First-principles data

| formula | space group | case | functional | remark | result |
|---|---|---|---|---|---|
| baddeleyite-type hafnium(IV) oxide | - | Sr_Hf–Sn_Hf center | DFT-HSE06 | the host may rearrange around Sn_Hf–Sr_Hf(0) | (0/−2) level relative to the valence band maximum 1.32 eV; (0/−2) level's depth below the conduction band minimum 4.37 eV |
| Ge2As2Te5 | P-3m1 | - | r²SCAN+rVV10 | - | electron affinity EEA of the free-standing monolayer 4.29 eV; vertical distance between the top and bottom atoms of a layer 13.78 Å; strain ε of the layer when freed from the bulk -0.4 %; layer-to-layer distance in the crystal 16.74 Å; distance of closest approach between atoms of different layers 3.84 Å |
| thallium antimony ditelluride (TlSbTe2) | R-3m | (0001) slab, terminated by half a layer of Tl, with Te beneath | r²SCAN+rVV10 | - | directionally averaged tensile surface stress 0.4 N/m |
| lithium metahafnate (Li2HfO3) | C2/c | Nd_Li, 4e site (0, 0.24, 0.25) | r²SCAN with HSE06 band edges | - | number of unpaired non-4f electrons (q = +2) 0.00; number of unpaired non-4f electrons (q = +1) 1; number of unpaired non-4f electrons (q = 0) 0.00; number of unpaired non-4f electrons (q = -3) 1 |